Simulation summary

Within r2SCAN, Al8YZr3 (space group No. 156) is found to have a ρ of 4.40 g/cm^3, an energy above the convex hull of competing phases of 24 meV/atom, an energy of cohesion of 4.74 eV/atom and a total density of states (TDOS) at E_F of 0.40 per eV per atom.
Within r2SCAN, Zr2GaN (space group P63/mmc) is found to have a ρ of 6.87 g/cm^3, an energy above the convex hull of competing phases of 67 meV/atom and a total density of states (TDOS) at E_F of 0.31 per eV per atom.
Within r2SCAN+U, Cu11O24Y6 (space group No. 2) is found to have a ρ of 5.91 g/cm^3 and an energy above the convex hull of competing phases of 43 meV/atom.
Within r2SCAN+U, Mg3Mn2O7 (space group No. 36) is found to have a ρ of 4.32 g/cm^3 and an energy above the convex hull of competing phases of 67 meV/atom.
Within r2SCAN, La2Ni2Ag (space group Cmmm) is found to have a ρ of 7.62 g/cm^3, an energy above the convex hull of competing phases of -11 meV/atom, an energy of cohesion of 4.29 eV/atom and a total density of states (TDOS) at E_F of 0.79 per eV per atom.
Ba3As4 (space group Fdd2) was studied in r2SCAN+rVV10, where its ρ equals 5.16 g/cm^3, its energy above the convex hull of competing phases equals -26 meV/atom and its energy of cohesion equals 3.92 eV/atom.
Within r2SCAN, InLi4O6Sb (space group No. 5) is found to have a ρ of 4.98 g/cm^3, an energy above the convex hull of competing phases of -6 meV/atom and an energy of cohesion of 4.34 eV/atom.
Within r2SCAN, half-Heusler ScPtSb (space group F-43m) is found to have a ρ of 9.38 g/cm^3, an energy above the convex hull of competing phases of -265 meV/atom and an energy of cohesion of 5.39 eV/atom.
CdPb3Se4 (space group No. 221) was studied in vdW-DF3-opt2, where its ρ equals 7.85 g/cm^3, its energy above the convex hull of competing phases equals 55 meV/atom and its total density of states (TDOS) at E_F equals 0.11 per eV per atom.
Within r2SCAN, ErZn2 (space group No. 74) is found to have a ρ of 8.66 g/cm^3, an energy above the convex hull of competing phases of -48 meV/atom and a total density of states (TDOS) at E_F of 0.48 per eV per atom.
HoIn5Zn (space group No. 123) was studied in r2SCAN+rVV10, where its ρ equals 8.07 g/cm^3, its energy above the convex hull of competing phases equals 67 meV/atom and its total density of states (TDOS) at E_F equals 0.30 per eV per atom.
TiW7 (space group No. 123) was studied in optB86b-vdW, where its ρ equals 17.56 g/cm^3, its energy above the convex hull of competing phases equals 0 meV/atom and its total density of states (TDOS) at E_F equals 0.40 per eV per atom.